DFT results

Task: estimate the HSE06 result for an O atom (bonded to 1 Si at 1.59 Å and 1 Ga at 1.81 Å with an angle of 137°; 3.1 Å from the defect's centre; 1.1 Å into the amorphous SiO2 from the interface) at interstitial H (charge -1; 1.1 Å into the β-Ga2O3 from the interface) in a stack of a-SiO2 on (-201)-oriented β-Ga2O3 (remark: one small model of the interface; includes a wider rearrangement of the stack; a lower structure may be missing).
Answer: ground-state intrinsic atomic orbital charge q_IAO of O -0.87 e

Q: What does HSE06 give for an O atom (bonded to 3 Al at 1.77 to 1.92 Å; 4.6 Å from the defect's centre; 2.5 Å into the amorphous Al2O3 from the interface) at an O vacancy (charge +2; 0.1 Å into the amorphous Al2O3 from the interface) in a stack of amorphous HfO2 on amorphous Al2O3 (remark: one small model of the interface; includes a wider rearrangement of the stack; atoms move off their sites; a lower structure may be missing)?
A: The ground-state intrinsic atomic orbital charge q_IAO of O is -0.88 e.

Task: estimate the HSE06 result for an O atom (bonded to 2 Si at 1.65 to 1.68 Å with an angle of 129°; 4.0 Å from the defect's centre; 0.1 Å into the Si from the interface) at a Si vacancy (charge -2; 3.4 Å into the Si from the interface) in a stack of model structure 3 for the SiO2-on-Si(001) system (remark: one small model of the interface).
Answer: ground-state intrinsic atomic orbital charge q_IAO of O -0.89 e

Task: estimate the HSE06 result for an O atom (bonded to 2 Si at 1.64 to 1.65 Å with an angle of 144°; 3.6 Å from the defect's centre; 2.4 Å into the amorphous SiO2 from the Si/SiO2 interface at the channel's lower face) at an O vacancy (charge 0; 0.2 Å into the Si from the Si/SiO2 interface at the channel's lower face) in a stack of HfO2/SiO2 (IL)/Si(001) (remark: one small model of the interface).
Answer: ground-state intrinsic atomic orbital charge q_IAO of O -0.92 e